monoclinic HfO2 (P21/c), S on O's site, in its lowest form at each charge by r²SCAN (remark: not checked against measurements) -> lowest eigenvalue of the elastic dipole tensor in charge state +2, with the Fermi level at the VBM (positive for lattice expansion) 4.0 eV, P$_2$ (principal elastic dipole components ordered P$_1$ ≤ P$_2$ ≤ P$_3$, positive = expansive), q = +2, E$_F$ = E$_{VBM}$ 11.1 eV, largest elastic dipole eigenvalue at charge +2, Fermi energy at the valence-band maximum (positive if the lattice expands) 18.3 eV
diamond cubic silicon, point defect Cu$_{\mathrm{Si}}$, lowest-energy structure taken separately for each charge by r²SCAN (remark: the spin is unsure) -> algebraically smallest eigenvalue of P$_{ij}$, the elastic dipole tensor, in the 0 charge state (positive if the crystal expands) -8.7 eV, P$_2$ (q = 0), elastic dipole tensor eigenvalue with P$_1$ ≤ P$_2$ ≤ P$_3$ (positive for expansion) -2.6 eV, maximum eigenvalue of the elastic dipole tensor P$_{ij}$ for q = 0 (positive = expansive) 4.5 eV
theta-alumina, (V$_{\mathrm{Al}}$–Si$_{\mathrm{Al}}$) defect complex, at the global minimum of its migration energy profile by PBEsol (remark: a rival form or path lies close; not checked against measurements) -> lowest eigenvalue of the elastic dipole tensor in charge state -2, with the Fermi level at the VBM (positive for lattice expansion) -17.9 eV, P$_2$ (principal elastic dipole components ordered P$_1$ ≤ P$_2$ ≤ P$_3$, positive = expansive), q = -2, E$_F$ = E$_{VBM}$ 0.6 eV, largest elastic dipole eigenvalue at charge -2, Fermi energy at the valence-band maximum (positive if the lattice expands) 5.9 eV
wurtzite AlN (P63mc), C on N's site next to interstitial H, in its lowest form at each charge by DD-r2SCAN (remark: not checked against measurements) -> algebraically smallest eigenvalue of P$_{ij}$, the elastic dipole tensor, in the 0 charge state (positive if the crystal expands) 2.9 eV, P$_2$ (q = 0), elastic dipole tensor eigenvalue with P$_1$ ≤ P$_2$ ≤ P$_3$ (positive for expansion) 8.3 eV, maximum eigenvalue of the elastic dipole tensor P$_{ij}$ for q = 0 (positive = expansive) 8.5 eV
4H-silicon carbide (P6$_3$mc, no. 186), point defect O$_{\mathrm{i}}$, lowest-energy structure taken separately for each charge by HSE06 (remark: not checked against measurements) -> algebraically smallest eigenvalue of P$_{ij}$, the elastic dipole tensor, in the 0 charge state (positive if the crystal expands) 3.0 eV, P$_2$ (q = 0), elastic dipole tensor eigenvalue with P$_1$ ≤ P$_2$ ≤ P$_3$ (positive for expansion) 7.9 eV, maximum eigenvalue of the elastic dipole tensor P$_{ij}$ for q = 0 (positive = expansive) 31.6 eV
beta-Ga2O3 (C2/m), N on O's site, in its lowest form at each charge by r²SCAN (remark: the supercell may bias an open shell's anisotropy; not checked against measurements) -> algebraically smallest eigenvalue of P$_{ij}$, the elastic dipole tensor, in the 0 charge state (positive if the crystal expands) 0.0 eV, P$_2$ (q = 0), elastic dipole tensor eigenvalue with P$_1$ ≤ P$_2$ ≤ P$_3$ (positive for expansion) 2.9 eV, maximum eigenvalue of the elastic dipole tensor P$_{ij}$ for q = 0 (positive = expansive) 3.7 eV
β-Si3N4 (P63/m), Y on Si's site, in its lowest form at each charge by DD-r2SCAN (remark: the supercell may bias an open shell's anisotropy; not checked against measurements) -> lowest eigenvalue of the elastic dipole tensor in charge state +1, with the Fermi level at the VBM (positive for lattice expansion) 2.5 eV, P$_2$ (principal elastic dipole components ordered P$_1$ ≤ P$_2$ ≤ P$_3$, positive = expansive), q = +1, E$_F$ = E$_{VBM}$ 3.7 eV, largest elastic dipole eigenvalue at charge +1, Fermi energy at the valence-band maximum (positive if the lattice expands) 33.5 eV
wurtzite gallium nitride, point defect P$_{\mathrm{N}}$, lowest-energy structure taken separately for each charge by HSE06 (remark: not checked against measurements) -> algebraically smallest eigenvalue of P$_{ij}$, the elastic dipole tensor, in the 0 charge state (positive if the crystal expands) 17.7 eV, P$_2$ (q = 0), elastic dipole tensor eigenvalue with P$_1$ ≤ P$_2$ ≤ P$_3$ (positive for expansion) 17.7 eV, maximum eigenvalue of the elastic dipole tensor P$_{ij}$ for q = 0 (positive = expansive) 18.6 eV
baddeleyite (zirconia), point defect Be$_{\mathrm{i}}$, at the global minimum of its migration energy profile by PBEsol (remark: not checked against measurements) -> lowest eigenvalue of the elastic dipole tensor in charge state +2, with the Fermi level at the VBM (positive for lattice expansion) -5.3 eV, P$_2$ (principal elastic dipole components ordered P$_1$ ≤ P$_2$ ≤ P$_3$, positive = expansive), q = +2, E$_F$ = E$_{VBM}$ 1.2 eV, largest elastic dipole eigenvalue at charge +2, Fermi energy at the valence-band maximum (positive if the lattice expands) 12.6 eV